Computed values

Within r2SCAN+rVV10, the band of the antisymmetric B-Cl stretch of Cl bonded to B (one mode per cell) at the reacting site after the step BCl3(g) → BCl2* + Cl* (at the two atoms of one dimer (bare Si and bare Si)) on otherwise H-passivated Si(001)-(2×1) surface (2.4 nm² cell) (remark: not checked against measurements; this method's intensities are noisy on Si and Ge, and weak ones by twofold or more; the product may have lower forms) is found to have an out-of-plane IR intensity per cell of 29 km/mol.
Within DFT-r2SCAN, the (-311) twin boundary in monoclinic HfO2 is found to have a distance of closest approach between Hf atoms of 3.21 Å, a shortest hafnium-oxygen distance of 1.99 Å and a distance of closest approach between O atoms of 2.41 Å.
Within transition-state theory on rev-vdW-DF2//r2SCAN+rVV10, hexafluoroacetylacetone (enol) adsorbed on amorphous SiO2 with 4.1 OH per nm² (1.45 nm² cell) (remark: not checked against measurements; one patch of a glass that a learned potential made; the slab has a lower form) is found to have an Arrhenius E$_{des}$ for intact molecular desorption at 250 °C of 0.68 eV, a log10[k$_{des}$,mol (s⁻¹)] at 150 °C of 10.1, a log10[k$_{des}$,mol (s⁻¹)] at 250 °C of 11.7 and a log10[k$_{des}$,mol (s⁻¹)] at 350 °C of 12.7.
Within r2SCAN+rVV10, the reaction Mo(CO)6 → Mo(CO)6* (between the inhibitors) at a full inhibitor layer of (dimethylamino)trimethylsilane (bound by SiMe3(NMe2) → SiC5H14N* + ½ H2; 2.0 per nm²) on clean (110) facet of Mo (1.54 nm² cell) (remark: not checked against measurements; other bonds change too; the inhibitors move aside, over an unknown barrier) is found to have a ΔE$_r$ for forming the adsorbed products from the non-interacting reactants of -3.72 eV.
A Ga atom (neighbours O at 1.83, 1.83 and 1.86 Å; H at 1.64 Å; nearest metal Zn at 3.09 Å; 1.64 Å from the defect) at an O vacancy holding two H (charge +2; as one H on metal and a hydroxyl; the missing O was bonded to 1 Ga and 2 Zn; nearest metals Ga at 2.1 Å, Zn at 2.2 Å, Zn at 2.5 Å, Zn at 3.3 Å and Ga at 3.9 Å) in amorphous InGaZnO$_4$ with a low mass density of 5.53 g cm⁻³ was studied in DFT-r2SCAN (remark: not checked against measurements; a learned potential made the glass; without the cell's charged background, about 0.2 eV higher per unit of positive charge; with the core hole its sign may differ), where its initial-state Ga 1s core-level binding energy shift relative to the Ga average in the defect-free film equals 0.12 eV and its Ga 1s binding energy shift in the initial-state approximation, relative to the same atom without the defect equals 0.79 eV.
Within r2SCAN+rVV10, a surface Al atom (bonded to 3 O, and to I of the adsorbate; 0.4 Å above the adsorbate-free surface's top heavy atom; one of 3 alike) beside reacted TiI4 (split into I3Ti (on Al and O) and I (on Al)) on clean α-Al$_2$O$_3$(0001) (coverage 0.73 per nm²) (remark: other products may be lower) is found to have a min. Al-O bond distance of 1.68 Å, a longest Al–O bond length of 1.83 Å and an interatomic distance of the Al-I bond (substrate to adsorbate) of 2.60 Å.
Within transition-state theory on r2SCAN+rVV10, tetrakis(dimethylamido)hafnium adsorbed on a full inhibitor layer of butylphosphonic acid (bound by BuPO3H2 → PC4H10O3* + ½ H2; 5.7 per nm²), less one molecule per cell, on clean (0001) facet of Ru (1.57 nm² cell, gas at 10 Pa) (remark: not checked against measurements; the reference layer relaxed to a lower form; with estimated vibrations) is found to have a log10 of the fractional coverage of physisorbed or chemisorbed intact molecules in equilibrium with the gas at 250 °C, not counting reactions of -10.0.
The V$_{Si}$–V$_{N}$ complex in β-N$_4$Si$_3$ (on the N site with 3 Si neighbours at a mean 1.73 Å, net spin 1 μB at charge 0 and 0 μB at charge -1, in a metastable form at charge -1) was studied in DD-r2SCAN (remark: from an extrapolated curve; such barriers missed their lab check, and real ones can be far lower), where its ΔE$_b$ for hole capture, q = -1 (classical, from potential energy curves along the configuration coordinate) equals 0.83 eV.
Within r2SCAN+rVV10 on r2SCAN geometries, interstitial Li in amorphous Al$_2$SiO$_5$ (charge 0, mean over cells' lowest sites) (remark: not checked against measurements; a learned potential made the glass; charge or spin leaves the guest in some cells) is found to have a solution energy relative to bulk Li of -0.62 eV and a solution energy relative to a free Li atom of -2.24 eV.
amorphous indium gallium zinc oxide (In:Ga:Zn = 1:1:4 in atomic ratio) with interstitial hydrogen (mean over samples) was studied in HISS (remark: a learned potential made the glass; the activation energy is too high, to judge by measurements), where its percolation threshold energy for long-range hopping above the most stable site, charge state +1 equals 1.47 eV.
MoCl5 adsorbed on a full inhibitor layer of bis(dimethylamino)dimethylsilane (bound by SiMe2(NMe2)2 → SiC4H12N* + C2H6N*; 1.1 per nm²), less one molecule per cell, on pristine (100) surface of TiN (1.78 nm² cell) was studied in optB88-vdW//r2SCAN+rVV10 (remark: not checked against measurements), where its molecular adsorption energy (negative if bound) equals -6.16 eV.
Mg/Ti co-substituted wurtzite Al$_{0.67}$Sc$_{0.33}$N with cation-site fractions of 8.33% Mg and 8.33% Ti (stress-free, one quasi-random Al24Sc16Ti4Mg4N48 cell, single domain) was studied in DFT-HSE06 (remark: not checked against measurements), where its e$_{31}$ equals -0.70 C/m2, its e$_{15}$ equals -0.16 C/m2 and its e31,f piezoelectric coefficient of a substrate-clamped film equals -3.63 C/m2.